1. ordered Ga0.75Al0.25P (space group P-43m), Zn interstitial defect, chemically ordered alloy: r2SCAN with HSE06 band edges (remark: a lower state may be missing; the guest may have taken a host atom's site) zero phonon line (hole capture at charge 0) 1.24 eV, relaxation energy (hole capture at charge 0) 0.66 eV, emission width at 300 K (hole capture at charge 0) 0.44 eV
2. normal spinel Al2MgO4, Mg-site Ag: DD-RSH-CAM (remark: this method missed its lab check on levels) zero phonon line (electron capture at charge 0) 5.42 eV, relaxation energy (electron capture at charge 0) 1.14 eV, mean phonon energy (electron capture at charge 0) 91 meV, lower bound on the Huang Rhys factor (electron capture at charge 0) 12.5, classical barrier to nonradiative capture (electron capture at charge 0) 4.01 eV, emission peak if radiative (electron capture at charge 0) 4.28 eV
3. InAlP2 (space group P-4m2), Ag on Al's site: HSE06 zero phonon line (electron capture at charge -1) 1.28 eV, relaxation energy (electron capture at charge -1) 0.14 eV, mean phonon energy (electron capture at charge -1) 31 meV, lower bound on the Huang Rhys factor (electron capture at charge -1) 4.5, classical barrier to nonradiative capture (electron capture at charge -1) 2.33 eV, emission peak if radiative (electron capture at charge -1) 1.14 eV
4. ordered Ga0.875Al0.125As (space group F-43m), Al-site Sr, chemically ordered alloy: HSE06 (remark: may be too deep; not checked against measurements) zero phonon line (electron capture at charge 0) 1.06 eV, relaxation energy (electron capture at charge 0) 0.23 eV, mean phonon energy (electron capture at charge 0) 17 meV, lower bound on the Huang Rhys factor (electron capture at charge 0) 13.4, classical barrier to nonradiative capture (electron capture at charge 0) 0.73 eV, emission peak if radiative (electron capture at charge 0) 0.82 eV
5. zircon (ZrSiO4), Si-site Mo: DD-RSH-CAM zero phonon line (hole capture at charge 0) 4.34 eV, relaxation energy (hole capture at charge 0) 1.14 eV, mean phonon energy (hole capture at charge 0) 97 meV, lower bound on the Huang Rhys factor (hole capture at charge 0) 11.8, classical barrier to nonradiative capture (hole capture at charge 0) 2.24 eV, emission peak if radiative (hole capture at charge 0) 3.20 eV
6. cubic BAs (space group F-43m), As-site Br: HSE06 zero phonon line (hole capture at charge 0) 1.10 eV, relaxation energy (hole capture at charge 0) 0.14 eV, mean phonon energy (hole capture at charge 0) 47 meV, lower bound on the Huang Rhys factor (hole capture at charge 0) 2.9, classical barrier to nonradiative capture (hole capture at charge 0) 1.69 eV, emission peak if radiative (hole capture at charge 0) 0.96 eV